Compound & Symmetry & Functional & Unscreened Drude plasma energy [eV] & Lowest principal unscreened plasma frequency [eV] & First (lowest) plasmon energy [eV] & Width of the transparent window on the high-energy side of the plasmon [eV] & α$_{s}$ (opaque sample) [%] & T$_{lum}$ (film thickness 10 nm) [%] \\
\hline
VPdK$_{2}$Se$_{4}$ & No. 70 & r2SCAN+rVV10 & 1.42 & 1.14 & 0.72 & 0.00 & 73 & 51 \\